{"formula": "AuScGa2", "sg": "#225", "xc": "GGA-PBEsol", "volume [Å³ per atom]": 17.1}
{"formula": "W2Se3S", "case": "sheet, +4.8% biaxial strain in its plane", "xc": "GGA-PBEsol", "remark": "doubtful", "electron affinity (EA) [eV]": 4.27}
{"formula": "ordered Ta0.25Nb0.75", "sg": "#225", "xc": "GGA-PBE", "volume [Å³ per atom]": 18.2}
{"formula": "SrZnSn2O6", "sg": "#123", "xc": "DFT-LDA", "remark": "doubtful: the gap is so narrow that the bands may be inverted", "directional harmonic mean hole mass ⟨1/m_h*⟩⁻¹ [m_0]": 1.180}
{"formula": "Ti3Ni3Al2", "sg": "#6", "case": "+2% biaxial (001) strain at constant perpendicular cell length", "xc": "DFT-LDA", "average DOS within approximately ±0.2 eV of the Fermi level [states/eV per atom]": 0.923}
{"formula": "rammelsbergite (NiAs2)", "sg": "Pnnm", "case": "+1.6% biaxial strain in the (001) plane", "xc": "PET-MAD-S 1.6 (machine-learned potential)", "E_strain [meV per atom]": 5.055, "direction-averaged in-plane stress σ_ip (positive for tension) [GPa]": 3.013}
{"formula": "Mg2HgSe2S", "sg": "#36", "xc": "r²SCAN", "enthalpy of formation [eV per atom]": -1.08}
{"formula": "α-PbO2-type MgH2", "case": "(001) plane strained biaxially by -2%", "xc": "TPSS", "effective mass of electrons [m_0]": 0.55}
{"formula": "Eu3AlO4F", "sg": "#140", "xc": "PBE+U", "maximum site-projected spin moment [μ_B]": 6.740}
{"formula": "Ag2S", "sg": "#224", "xc": "GGA-PBE", "remark": "doubtful: it includes the strain energy of another functional's geometry", "enthalpy of formation [eV per atom]": -0.05, "experiment": "Ag2S (α): formation enthalpy = -32.6 kJ/mol (298.15 K)"}
{"formula": "Ti2CoCu", "sg": "#123", "case": "(100) plane strained biaxially by -2%", "xc": "GGA-PBE", "calculated E_gap [eV]": 0.00}
{"formula": "hexagonal NiS", "case": "(0001) plane strained biaxially by +1.2%", "xc": "MACE-MPA-0 (machine-learned potential)", "frequency of the lowest Γ-point optical mode (negative values denote imaginary frequencies) [cm⁻¹]": 57.19}
{"formula": "PtWSe4", "sg": "P3m1", "xc": "rev-vdW-DF2", "ρ_calc [g/cm^3]": 8.888, "average nearest-neighbor distance ⟨d_NN⟩ [Å]": 2.543, "cell length a [Å]": 3.552, "c [Å]": 11.88, "average distance from the W site to its 6 nearest neighbors [Å]": 2.588}
{"formula": "La2FeAlO6", "sg": "#123", "xc": "SCAN", "magnetization M [Bohr magnetons per atom]": 0.45}
{"formula": "Sr3Sb4", "sg": "Fdd2", "xc": "r²SCAN", "effective mass of electrons [m_0]": 0.25}
{"formula": "SnSi2C3", "sg": "Cm", "case": "-1.5% biaxial strain in the (001) plane", "xc": "GGA-PBE", "effective mass of electrons [m_0]": 0.31}
{"formula": "W2Mo2Se3Te5", "sg": "P3m1", "case": "+1.12% shear strain between [1-100] and [0001]", "xc": "rev-vdW-DF2", "remark": "doubtful", "effective mass of electrons [m_0]": 0.58}
{"formula": "YAl3O6", "sg": "R3", "xc": "MACE-MPA-0+D3(BJ) (machine-learned potential)", "G_VRH [GPa]": 102.7, "Young's modulus (Voigt–Reuss–Hill average) [GPa]": 261.6, "second-order elastic constant C11 [GPa]": 375.0, "second-order elastic constant C12 [GPa]": 155.5, "second-order elastic constant C13 [GPa]": 98.22, "second-order elastic constant C33 [GPa]": 305.1}
{"formula": "YPdZnAl", "sg": "#216", "xc": "MACE-MPA-0 (machine-learned potential)", "bulk modulus K [GPa]": 92}
{"formula": "TaSiC2", "sg": "#156", "case": "P3m1 chemical order, 38% hetero-pairs", "xc": "GGA-PBEsol", "enthalpy of formation [eV per atom]": 0.06}
{"formula": "SnGe2Se3", "sg": "#8", "case": "(001) plane strained biaxially by +0.8%", "xc": "GGA-PBE", "E_strain [meV per atom]": 0.591, "direction-averaged in-plane stress σ_ip (positive for tension) [GPa]": 0.507}
{"formula": "LuAu2In", "sg": "#225", "case": "(001) plane strained biaxially by +1.5%", "xc": "r²SCAN", "ρ_calc [g/cm^3]": 13.93, "average nearest-neighbor distance ⟨d_NN⟩ [Å]": 2.982, "d_min(Au–first shell) [Å]": 2.982, "longest Au bond length in the first coordination shell [Å]": 2.982, "strain along the (001) plane normal [%]": -2.373}
{"formula": "AlPO4", "sg": "#82", "xc": "DFT-LDA", "calculated E_g (direct) [eV]": 5.938}
{"formula": "ordered PbS0.5Se0.5", "sg": "#166", "xc": "GGA-PBE", "second-order elastic constant C33 [GPa]": 74.27, "second-order elastic constant C44 [GPa]": 41.36, "Poisson's ratio from the Hill-averaged bulk and shear moduli": 0.259, "longitudinal sound speed in the polycrystalline material [km s⁻¹]": 3.390, "transverse elastic wave velocity in the polycrystal [km s⁻¹]": 1.933, "Debye temperature from elastic constants [K]": 209.3}